DFT results

PBE predicts that Fe₂CuNi(110) (P4/mmm) (film 5.4 angstroms in thickness) has a density of states within about 0.2 eV of the Fermi energy of 0.891 states/eV per atom, a DOS spin polarization near EF of -56.56 % and a maximum spin magnetic moment on a single atom of 2.923 Bohr magnetons. LDA gives RhCo (P6̄m2) a net magnetization of 1.04 μB/atom. rev-vdW-DF2 predicts that a nanosheet of CrPS₄ (chromium thiophosphate) (C2/m) (thickness of 2 layers) has a ⟨dNN⟩ of 2.115 Å, a height difference Δz between the highest and lowest atoms of 9.774 Å and an avg. interlayer spacing of 6.111 Å. rev-vdW-DF2 gives Zr₂AlAsTe₂ (P4̄m2) a density of states within about 0.4 eV of the Fermi energy of 0.265 states/eV per atom. LAK predicts that tetragonal silver(II) oxide(001) (film 9.2 angstroms in thickness) (remark: doubtful: it includes the strain energy of another functional's geometry) has a surface energy of 0.81 J m-2. As measured, ZrV2 (Fd-3m) has a = 7.439 Å (C15). r2SCAN gives C15 ZrV₂ (Fd3̄m) a unit cell dimension a of 7.336 Å. PBEsol gives Na₂ClF(110) (P4/mmm) (film 8.0 angstroms in thickness) an electron affinity of 1.33 eV. revPBE+D3(BJ) predicts that S (sulfur) (P3₂21) has a CBM effective mass of 1.16 m_e. r²SCAN+D3(BJ) predicts that a sheet of Sb2Te3 (R-3m) (3 layers) has an electron affinity of 4.25 eV. HSE06@PBE gives PdTe₂ (palladium ditelluride) (Pa3̄) (remark: doubtful) a calculated energy gap between occupied and unoccupied states of 0.153 eV. r²SCAN+D3(BJ) predicts that a nanosheet of InTe (indium monotelluride) (P6₃/mmc) (thickness of 3 layers) has a directional harmonic mean hole mass ⟨1/mh*⟩⁻¹ of 1.325 m_e. PBEsol predicts that HgGeSb₂(112̄0) (R3m) (film 9.0 angstroms in thickness) has a ⟨dNN⟩ of 2.655 Å, a film thickness measured between the outermost atomic centers of 7.936 Å and a closest atom–atom distance of 2.571 Å. r2SCAN predicts that the (010) surface of Sr3As4 (Fdd2) (13.3 Å film) has a surface energy of 0.55 J m-2. PBE predicts that a neutral O vacancy (next to 2 Sb) in NbSbO5 (Cc) (28-atom cell) has an average outward displacement of the defect's nearest neighbors of 0.027 Å and a largest host-atom relaxation distance of 0.322 Å. PBE gives Hf₃CN₂ (P3̄m1) a density of states within about 0.2 eV of the Fermi energy of 0.256 states/eV per atom. PBE+D3(BJ) gives a sheet of ZrBr (R-3m) (1 layer) (remark: doubtful) a density of states within about 0.2 eV of the Fermi energy of 0.198 states/eV per atom. PBE gives Hf₂Ti₂NbC₅ (Imm2) (remark: doubtful: it includes the strain energy of another functional's geometry) a formation energy from the elements of -0.85 eV/atom. LDA predicts that Hg₃SeTe₂(112̄0) (P3m1) (film 9.1 angstroms in thickness) has an electron affinity of 4.67 eV. PBE predicts that ordered Ga₀.₅Al₀.₅Sb(112̄0) (P3m1) (film 4.3 angstroms in thickness) has an electron affinity of 3.80 eV. PBE predicts that the (11-20) surface of MgZnTe2 (P3m1) (11.2 Å film) has an ionization energy of 5.53 eV. WC gives CoAu (P4/mmm) a net magnetization of 0.88 μB/atom. PBE gives a neutral H interstitial in SiC7 (P-42m) (under +0.8% of biaxial strain in the (001) plane, 32-atom cell, C-rich) a defect formation energy of 2.56 eV. PBEsol predicts that the (111) surface of cubic Ag2O (Pn-3m) (10.9 Å film) has an ionization energy of 5.05 eV. r2SCAN predicts that the (0001) surface of trigonal Te (P3121) (6.0 Å film) (remark: doubtful: it includes the strain energy of another functional's geometry) has a surface energy of 0.14 J m-2.